Computed values

Sc3PtO (Cmcm) by r2SCAN → DOS at the Fermi level (SOC included) 0.68 per eV per atom, cohesive energy with SOC 5.90 eV per atom
MnPt7Ge2Bi2 (I4/mmm) by r2SCAN → shear modulus μ 44.4 GPa, Young's modulus 120 GPa, Poisson ratio (ν) 0.35, density ρ 14.1 g cm⁻³, bulk modulus 133 GPa, Ranganathan–Ostoja-Starzewski anisotropy index 0.84
Rb4PtP2 (R-3m) by r²SCAN+rVV10 → shortest Pt–P bond length 2.24 Å, shortest Rb–P bond length 3.43 Å, shortest Rb–Pt bond length 3.49 Å
PbCd3(CO3)4 (R32) by r2SCAN → r2SCAN-calculated gap in the absence of spin-orbit effects 4.03 eV
BaZrZn4 (P6/mmm) by r2SCAN → electron occupation of the 5p subshell per barium atom 6.0, barium 5p band centre (filled states only, Fermi level at zero) -14.11 eV, electron occupation of the 4d subshell per zirconium atom 3.9, zirconium 4d band centre (filled states only, Fermi level at zero) -1.82 eV, electron occupation of the 3d subshell per zinc atom 10, zinc 3d band centre (filled states only, Fermi level at zero) -7.26 eV
Pd3Se4 (C2/m) by r2SCAN → shear modulus μ 24.3 GPa, Young's modulus 66.2 GPa, Poisson ratio (ν) 0.36, density ρ 7.65 g cm⁻³, bulk modulus 79.4 GPa, Ranganathan–Ostoja-Starzewski anisotropy index 0.69
hexagonal SmH3 (P-3c1) by r2SCAN → shear modulus μ 52.7 GPa, Young's modulus 129 GPa, Poisson ratio (ν) 0.22, density ρ 6.08 g cm⁻³, bulk modulus 76.4 GPa, Ranganathan–Ostoja-Starzewski anisotropy index 0.69; vs measured: SmH3 (hcp): bulk modulus 70 GPa (pressure derivative fixed at 4, X-ray compression); SmH3 (hexagonal, P-3c1): density 6.06 g/cm³
Ca2Cu2Sn (C2/c) by r2SCAN → volume-specific absorption cross-section σ_abs/V of a small sphere in H₂O (400–700 nm) 25 μm²/μm³, volume-specific absorption cross-section σ_abs/V of a small sphere in H₂O (700–1350 nm) 5.2 μm²/μm³